Computed values

Formula & System & Functional & Remark & Vertical emission energy if radiative (electron capture at charge +2) [eV] \\
\hline
monoclinic hafnium oxide & H at an interstitial site next to La at the Hf position, total magnetic moment 2 μB for q = +2 and 1 μB for q = +1 & DD-r2SCAN & the same atoms are lower as another defect; such values missed their lab check & 4.43 \\